Calculated properties

1. 1,3-cyclohexadiene on the Ir(100) surface, chd: 1,3-cyclohexadiene: detailed balance with unit sticking on RPBE//rev-vdW-DF2 (remark: the same calculation in rev-vdW-DF2 missed its lab check on binding energies) log10 of the thermal desorption rate constant k_des in s⁻¹ at 200 °C 4.2, log10 of the thermal desorption rate constant k_des in s⁻¹ at 300 °C 6.7, log10 of the thermal desorption rate constant k_des in s⁻¹ at 400 °C 8.4
2. bare monoclinic HfO2(-111), reaction N2H4 → NHNH2* + H* (dissociative adsorption), 1.31 nm² cell: r2SCAN+rVV10 (remark: not checked against measurements) adsorption energy E_ads of the reactant (negative = exothermic) -2.12 eV, E_rxn of the product vs. separated reactants -1.27 eV, reaction energy from the separated reactants to the product, at the best site found -1.95 eV
3. non-crystalline SrTiO3, reaction Sr-O + HF → Sr-F + H-O of one molecule with one Sr-O bond, single typical site, bond length 2.66 Å, first shell of target Sr: 6 O, of leaving O: 1 Ti and 3 Sr, angles to the bond at O: 96°, 98°, 107°: rev-vdW-DF2 on r2SCAN+rVV10 geometries (remark: the same calculation in r2SCAN+rVV10 missed its lab check on reaction energies; a learned potential made the glass; other bonds change too; the search is unsure in glasses with a metal; the molecule falls apart with no barrier) reaction energy ΔE referenced to the isolated molecule and the bare glass, negative if favorable -0.82 eV
4. the reactant complex of the gas-phase reaction Mo(N(CH3)2)4 + C6H5OH → Mo(OC6H5)(N(CH3)2)3 + HN(CH3)2, singlet; second reactant: a molecular model of a phenolic hydroxyl; surface modeled: an oxidised carbon mask, or a resist: ωB97M-V//ωB97X-D3(BJ) (remark: not checked against measurements) relative enthalpy ΔH at 298 K (isolated reactants taken as zero) -33.0 kJ mol⁻¹
5. gallium zinc oxide (amorphous, 2 Ga per 1 Zn), O atom (neighbours Ga at 1.82 Å (which has 4 O), Ga at 1.91 Å (4 O), Ga at 1.92 Å (4 O); 1.72 Å from the defect) at an O vacancy (charge +2; the missing O was bonded to 2 Ga and 1 Zn; nearest metals Ga at 1.8 Å, Zn at 2.3 Å, Ga at 2.4 Å, Ga at 3.1 Å and Ga at 3.1 Å), spectrum broadened by 1 eV, photon energies calibrated using the experimental ZnO peak: r2SCAN with a full core hole (remark: such values missed their lab check; a learned potential made the glass) oxygen K-edge XAS onset (0.25 Mb cross-section threshold) 532.92 eV, O K-edge XAS intensity-weighted average energy (IWAE, 528–548 eV) 538.80 eV, photon energy at the only peak of the oxygen K-edge X-ray absorption spectrum 534.2 eV
6. wurtzite aluminium nitride, Ti–O defect pair (Ti_Al–O_N), charge 0, spin 1, about Cs symmetry, nucleus: Ti with 3 N at 2.06 to 2.14 Å and 1 O at 2.16 Å, part of the defect and with the most spin: PBEsol on HSE06 geometries ∫(ρ↑ − ρ↓) dV over the atom's Voronoi cell 1.489 electrons
7. diamond (carbon), substitutional Ag impurity (Ag_C), charge -2, spin 1/2, about Cs symmetry, nucleus: C with 4 C at 1.52 to 1.55 Å, 2.32 Å from the atom with the most spin, mean of 2 alike: PBEsol on HSE06 geometries isotropic HFCC for ¹³C 32.2 MHz, dipolar ¹³C hyperfine coupling constant T (A∥ = a_iso + 2T) 3.02 MHz, ∫(ρ↑ − ρ↓) dV over the atom's Voronoi cell 0.027 electrons
8. a single Pt adatom at an A step (with a square microfacet) of Hf(0001): RPBE (remark: the same calculation in r2SCAN+rVV10 missed its lab check on barriers; the program warned about an electronic state; the slab's magnetism may be an artefact) diffusion barrier for hopping along the lower step edge 0.668 eV
9. elementary step AlH3(N(CH3)3)* → AlH2(N(CH3)3)* + H* over the Al/Ru-terminated RuAl(110) slab: harmonic transition-state theory on rev-vdW-DF2 (remark: this method missed its lab check on barriers; it probably has a faster way to split) base-10 logarithm of the forward reaction rate constant in s⁻¹ at 200 °C 12.9, base-10 logarithm of the forward reaction rate constant in s⁻¹ at 300 °C 13.0, base-10 logarithm of the forward reaction rate constant in s⁻¹ at 400 °C 13.0, log10(k_rev/s⁻¹) at 300 °C, per site at unit coverages 9.9, log10 of the reactive uptake coefficient per gas-surface collision at T = 300 °C 0.0
10. bare α-Al2O3(0001), surface Al atom (bonded to 3 O, and to C of the adsorbate; 0.3 Å above the adsorbate-free surface's top heavy atom) beside intact adsorbed CF2, coverage 0.73 per nm²: r2SCAN ΔSCF on r2SCAN+rVV10 geometries (remark: its lab check passed, but had no case like this; at best metastable, as a reacted form is lower) aluminum 2p3/2 core-electron binding energy shift (ΔCEBE) from the same level in the substrate 0.00 eV, initial-state part of BE(Al 2p3/2) − BE(substrate Al 2p3/2) -0.38 eV, final-state (screening) contribution to the Al 2p3/2 binding energy shift from the substrate line 0.38 eV
11. monoclinic zirconium(IV) oxide, Au replacing Zr (Au_Zr), charge -3, atom: O with 2 Zr at 2.00 to 2.22 Å, 1 Au at 2.01 Å and 1 O at 2.45 Å, 2.0 Å from the defect: HSE06 ΔSCF on r2SCAN geometries (remark: such values missed their lab check) O 1s core-level shift relative to the same site in the perfect crystal -0.49 eV, O 1s XPS chemical shift vs. the mean of all oxygen sites in the defect-free crystal -0.74 eV
12. reaction Ru(Me-amd)2(CO)2* → Ru(Me-amd)(CO)2* + Me-amd* on Ru(0001) precovered with 13.2 Al per nm², 1.59 nm² cell, Me-amd: N,N'-dimethylacetamidinate: optB88-vdW//rev-vdW-DF2 (remark: the same calculation in rev-vdW-DF2 missed its lab check on clean surfaces' barriers; the surface itself rearranges; the search may have missed a lower arrangement of the layer; the clean surface was searched harder than the layer; DFT didn't follow the whole path; it binds differently on the clean surface) transition-state energy relative to that on the clean surface, both referenced to the gas phase 2.64 eV
13. hydroxylated α-cristobalite SiO2(101) with 4.9 single silanols per nm², reaction O-Ni(acac)* + NH3 → O-Ni(NH2)* + Hacac (co-reactant's ligand exchange; following O-H* + Ni(acac)2 → O-Ni(acac)* + Hacac; the grafted Ni is bonded to one O and one OH of the surface), surface supercell of 1.63 nm²: r2SCAN+rVV10 ΔE_ZPE of adsorption, prior to reaction 0.16 eV
14. Mg and Mo co-doped wurtzite AlN (6.25% and 2.08% of cation sites, respectively), zero external stress, single Al44Mg3MoN48 SQS cell, concerted ferroelectric switching via layered hexagonal geometry: r2SCAN (remark: the same calculation in r2SCAN+rVV10 missed its lab check; real films switch at far lower fields) intrinsic coercive field from max. dE/dP along the path, forward switching 25.9 MV/cm, intrinsic coercive field for backward switching, from the steepest slope of the energy path 27.3 MV/cm
15. zinc blende cadmium(II) telluride (F-43m, cubic), H–vacancy defect pair (H_i–V_Te), charge +1, C2v symmetry, local vibrational mode: the 2nd highest of 3, a bend or wag of H across its bonds to Cd and Cd: HSE06 at r2SCAN's lattice harmonic frequency calculated in the 64-atom host supercell with one k-point 656 cm⁻¹
16. NiCl2* → NiCl* + Cl* on Ni-precovered Ni/Si-terminated NiSi(111) (7.8 Ni/nm²), A = 1.16 nm²: rev-vdW-DF2 (remark: this method missed its lab check on clean surfaces' barriers; the barrier may be too high, as the path starts above the reactants' lowest state; the saddle has no imaginary mode on a rigid slab; the clean surface's value is doubtful) transition-state energy relative to that on the clean surface, both referenced to the gas phase -0.27 eV
17. adsorbate-free Co(0001), band of the skeletal bend at C bonded to two C, Co and N (the 3rd highest in wavenumber of 3 such; one mode per cell) at the reacting site after the step aniline → NHPh* + H* (aniline dissociates at a bond to H), simulation cell of 0.8 nm²: rev-vdW-DF2 (remark: such values missed their lab check in r2SCAN+rVV10; the product may have lower forms) harmonic frequency ω 453 cm⁻¹
18. AlH(CH3)2Cl* + Cu* → AlH(CH3)Cl* + Cu(CH3)* on η2-CuAl(001) (axes b < c < a) with mixed Al/Cu termination: harmonic transition-state theory on optB88-vdW//rev-vdW-DF2 (remark: the same calculation in rev-vdW-DF2 missed its lab check on barriers; the saddle is only one stage's, and another may be higher; DFT didn't follow the whole path) lg(kf/s⁻¹) at 200 °C, site-normalised, unit coverages 3.0, lg(kf/s⁻¹) at 300 °C, site-normalised, unit coverages 4.6, lg(kf/s⁻¹) at 400 °C, site-normalised, unit coverages 5.7, log10(k_rev/s⁻¹) at 300 °C, per site at unit coverages 2.4
19. 3C-carborundum (F-43m, cubic), B–Al defect pair (B_C–Al_Si), 3C polytype, charge -1, spin 1/2, about C3v symmetry, nucleus: Si with 3 C at 1.89 to 1.91 Å and 1 B at 1.91 Å, 1.91 Å from the atom with the most spin, mean of 3 alike: DD-PBE0 on HSE06 geometries (remark: the isotropic part lacks core polarization) ²⁹Si isotropic hyperfine coupling constant 18.1 MHz, b(²⁹Si) (A∥ = a + 2b) -1.67 MHz
20. adsorbate-free In0.5Ga0.5As(110), recoil ejection of As from the surface, kick along the outward normal to As, 2 As-Ga and 1 As-In bonds to the surface, 0.18 Å below the highest atom, 1.46 nm² cell at 0 K: PBEsol on r2SCAN geometries (remark: not checked against measurements) unrelaxed binding energy of As (cost of removal as a neutral atom, all atoms fixed) 5.71 eV
21. protonolysis channel of the gas-phase ZrF4 + (CH3)2NNH2 reaction leading to Zr(CH3N(CH3)NH)F3 + HF: ωB97M-V on a saddle from the learned potential OrbMol-v2 (remark: not checked against measurements; DFT didn't confirm this saddle) Eel(TS) − ΣE_el(isolated reactants) for the singlet path 22.4 kJ mol⁻¹
22. single Cr adatom at a close-packed step of Ni(100): RPBE adsorption energy difference between the foot of the step and the terrace (step minus terrace, negative if the step is favored) -0.444 eV
23. RuO2 (P42/mnm), (101) surface, rutile-type structure, 15.3 Å slab, relaxed in the 1×1 cell, cut between atomic planes 0.99 Å apart, with O outermost on both sides, for the outermost O atom: r2SCAN outward displacement from the ideal bulk position -0.08 Å, in-plane shift Δr∥ from the bulk lattice site 0.09 Å, net Bader charge -0.84 e, minimum O-Ru distance 1.855 Å
24. IrSi (Pnma), interstitial Br, Br takes a site of Si and pushes that atom out, under 1 bar each of HBr and H2, if no compound forms: r2SCAN+rVV10 on rescaled r2SCAN geometries (remark: not checked against measurements; the lowest interstitial has a host atom off its site, which may take a high barrier to reach; the small cell strains the interstitial, raising its energy) log10 of the bromine solubility (atoms per host atom) at 100 °C -89.9, log10 of the bromine solubility (atoms per host atom) at 400 °C -51.9, log10 of the bromine solubility (atoms per host atom) at 800 °C -34.2
25. polar orthorhombic Hf0.5Zr0.5O2 (space group 29) with cation-site Be at 3.12% and compensating O vacancies on 1.56% of the O sublattice, (001) thin film, in-plane biaxial strain -2%, one Zr16Hf15BeO63 quasirandom supercell, homogeneous ferroelectric switching with the path passing through the tetragonal polymorph: HSE06 on r2SCAN+rVV10 geometries (remark: not checked against measurements) polarization reversal barrier 40.7 meV per formula unit
26. HfZrO4 (hafnium zirconate) (Pc, monoclinic), C replacing O (C_O), initial O site with Hf×2, Zr×2 at ⟨d⟩ = 2.19 Å, final O site after gaining an electron with Hf×2, Zr×2 at ⟨d⟩ = 2.19 Å, spin moment 0 μB at q = +4, 1 μB at q = +3, metastable configuration for q = +3: DD-r2SCAN (remark: it has rearranged away from the named sites; such values missed their lab check) Franck–Condon shift dFC in charge state +4, from the geometry of charge state +3 1.35 eV, Huang–Rhys factor in charge state +4, starting from the geometry of charge state +3 51, energy of the effective phonon mode at charge +4, 1D configuration coordinate for the +4/+3 transition 23 meV, energy of the effective phonon mode at charge +3, 1D configuration coordinate for the +4/+3 transition 22 meV
27. indium zinc oxide (amorphous, 1 In per 1 Zn), O atom (neighbours Zn at 1.93 Å (which has 4 O), Zn at 2.04 Å (4 O), In at 2.20 Å (5 O), In at 2.43 Å (6 O); 2.5 Å from the defect) at an O vacancy holding one H (charge +1; as H on metal; the missing O was bonded to 2 In and 2 Zn; nearest metals Zn at 1.9 Å, In at 2.1 Å, In at 2.2 Å, Zn at 2.3 Å and Zn at 3.0 Å): HSE06 on r2SCAN geometries (remark: such values missed their lab check; a learned potential made the glass) ¹⁷O C_Q -2.49 MHz, electric field gradient asymmetry parameter 0.48
28. wurtzite gallium mononitride, S–Li defect pair (S_N–Li_Ga), total magnetization (μB): 1 for q = 0, 0 for q = -1: HISS (remark: such values missed their lab check) vertical emission energy for recombination of a conduction band electron with the defect in charge state 0 1.99 eV, vertical absorption energy for exciting an electron from the defect at charge -1 to the conduction band 3.61 eV, vertical optical emission energy, defect to valence band, charge -1 before capture 0.45 eV, vertical photoionization energy for hole emission from charge state 0 2.07 eV
29. reaction Hf(MeCp)* → Hf* + (MeCp)* on Si-terminated HfSi(210) (axes b < c < a): rev-vdW-DF2 (remark: a much lower path may exist) Hf-C bond length in the transition state (breaking bond) 3.35 Å, rigid-slab imaginary frequency at the first-order saddle point, given as a positive number 68 cm⁻¹, Q_ads^TS (Bader, net) -0.05 e, ZPE correction to the forward barrier -0.05 eV
30. GaAs(110), with one OH on each top Ga and one H on each top As, W atom (in F5W; bonded to 5 F, and to O of the surface) of the adsorbed product of the step O-H* + WF6 → O-WF5* + HF, coverage 0.74 per nm²: HSE06 ΔSCF on r2SCAN+rVV10 geometries (remark: its lab check passed, but had no case like this; the surface is metastable, as it has a lower form; its calibration, in a metal, may not carry over; the product may have lower forms; less sure, as electrons probably drifted into a level that the hole pulls down; functionals disagree widely; less sure for a transition metal in a compound) BE(W 4f7/2) relative to E_vac of the surface prior to adsorption (single-line experimental calibration) 41.74 eV
31. rutile SnO2 (P42/mnm), N on O's site next to Zn on Sn's site, charge +2, spin 1/2, about C1 symmetry, nucleus: Sn with 6 O at 1.99 to 2.26 Å, 3.17 Å from the atom with the most spin: HSE06 (remark: the isotropic part lacks core polarization) isotropic ¹¹⁹Sn hyperfine coupling constant A_iso -171 MHz, ¹¹⁹Sn dipolar hyperfine coupling T (A∥ = a_iso + 2T) -16.4 MHz
32. indium zinc oxide (amorphous, 1 In per 3 Zn), O atom (neighbours Zn at 1.81 Å (which has 3 O), Zn at 1.88 Å (4 O), Zn at 2.06 Å (4 O), Zn at 2.07 Å (4 O); 2.76 Å from the defect) at an O vacancy (charge +2; the missing O was bonded to 1 In and 3 Zn; nearest metals Zn at 2.4 Å, In at 2.4 Å, Zn at 2.5 Å, Zn at 2.7 Å and Zn at 2.9 Å), spectrum broadened by 1 eV, photon energies calibrated using the experimental ZnO peak: r2SCAN with a full core hole (remark: such values missed their lab check; a learned potential made the glass) oxygen K-edge XAS onset (0.25 Mb cross-section threshold) 531.69 eV, O K-edge XAS intensity-weighted average energy (IWAE, 528–548 eV) 538.67 eV, O K-edge XAS peak position (1st of 2 peaks) 536.1 eV, O K-edge absorption peak energy (2nd of 2 peaks) 541.9 eV